DFT results

amorphous InGaZnO4, O atom (bonded to 1 In, 1 Ga and 2 Zn; 3.78 Å from the defect) at interstitial H (charge +1; as a hydroxyl; nearest metals Ga at 2.3 Å, In at 2.6 Å, Ga at 2.6 Å, Zn at 2.7 Å and Ga at 2.9 Å) / HSE06 on r2SCAN geometries (remark: such values missed their lab check; a learned potential made the glass) / ¹⁷O C_Q -2.98 MHz